Computed values

According to MACE-MPA-0 (machine-learned potential), Al<sub>3</sub>BP<sub>2</sub>As<sub>2</sub> (Pmm2) has a lowest ω<sub>opt</sub>(Γ) (< 0 if imaginary) of 87.84 cm-1.
At the DFT-r2SCAN level, NbTa<sub>3</sub>CN<sub>3</sub> (Cm) (at a pressure of 6 GPa) shows a longest N bond length in the first coordination shell of 2.098 Å and a volumetric strain of -2.343 %.
According to GFN1-xTB (tight binding), zinc-blende AlP ((001) in-plane biaxial strain of +0.75%) has a mean atomic volume of 21.7 A^3/atom.
According to GFN1-xTB (tight binding), graphite (C) (P63/mmc) has a lowest ω<sub>opt</sub>(Γ) (< 0 if imaginary) of 21.67 cm-1.